Simulation summary

According to r2SCAN, tetragonal Zr-Pt compound Zr₅Pt (space group #123) has a ΔHf of -0.3 eV atom⁻¹.

At the r2SCAN level, orthorhombic Er-Co-Al compound Er₂Co₂Al (space group #71) shows a ΔHf of -0.3 eV atom⁻¹.

According to r2SCAN+rVV10, monoclinic C₁₄H₈Fe₂N₂O₈Se₂ (space group #4) has a ΔHf of -0.3 eV atom⁻¹.

According to r2SCAN, orthorhombic Zr-Ir-Al compound Zr₂Ir₃Al₉ (space group #63) has a ΔHf of -0.9 eV atom⁻¹.

According to r2SCAN, orthorhombic Mn-Fe-Ga compound Mn₁₄FeGa (space group #65) has a ΔHf of 0.0 eV atom⁻¹.

At the r2SCAN+U level, triclinic Mn₃Fe₂Sb(PO₄)₆ (space group #1) shows a ΔHf of -2.2 eV atom⁻¹.

According to r2SCAN, monoclinic Sc₄Sb₂AsS (space group #10) has a ΔHf of -1.5 eV atom⁻¹.

At the r2SCAN+rVV10 level, monoclinic rubidium potassium silver bromide (RbKAgBr₃) (space group #11) shows a ΔHf of -1.4 eV atom⁻¹.